Simulation summary

Q: What does DFT-PBE give for a (010) slab of Nb2WCN2 (Amm2, No. 38) (4.4 Å film)?
A: The DOS within ~0.2 eV of EF is 0.761 states/eV per atom.

Q: What does SCAN give for a sheet of WSSe (R3m) (2 layers) (remark: doubtful)?
A: The conduction band minimum below the vacuum level is 4.75 eV.

Q: What does Stillinger-Weber (force field) give for Cd3SSeTe (Cm)?
A: The lowest Γ-point phonon frequency excluding acoustic modes (imaginary reported as negative) is 77.53 1/cm.

Task: estimate the rev-vdW-DF2 result for TaNbS3Se (P3m1).
Answer: cell length a 3.354 Å and unit cell dimension c 12.17 Å